First-principles data

With DFT-r2SCAN, we obtain for BST 50/50 (BaSrTi2O6) in Fm-3m a magnetic moment of 0.00 μB per atom.

Calculations on MgSiAsP in I212121 with DFT-r2SCAN yield a magnetic moment of 0.00 μB per atom.

Calculations on sodium borofluoride (NaBF4) in P6222 with r2SCAN+rVV10 yield a magnetic moment of 0.00 μB per atom.

With DFT-r2SCAN, we obtain for the Sr-Ca-Pd compound SrCa3Pd in Aem2 a magnetic moment of 0.00 μB per atom.

With r2SCAN+rVV10, we obtain for Y2SbO2 in P-3m1 a magnetic moment of 0.00 μB per atom.

With r2SCAN+rVV10, we obtain for Sc2CCl in P63/mmc a magnetic moment of 0.00 μB per atom.

With r2SCAN+rVV10, we obtain for Bi2O2ClF in P21/m a magnetic moment of 0.00 μB per atom.

With DFT-r2SCAN, we obtain for ScGeSb in P4/nmm a magnetic moment of 0.00 μB per atom.

Calculations on the strontium gallium niobium oxide Sr2GaNbO6 in I4/m with DFT-HSE06 yield a magnetic moment of 0.00 μB per atom.

With DFT-r2SCAN, we obtain for the Ba-Cd-Tl compound BaCd2Tl2 in I4/mmm a magnetic moment of 0.00 μB per atom.

Calculations on the calcium indium nitride Ca3In2N4 in C2/c with DFT-r2SCAN yield a magnetic moment of 0.00 μB per atom.

Calculations on the lithium aluminum boride LiAlB4 in P6/mmm with DFT-r2SCAN yield a magnetic moment of 0.00 μB per atom.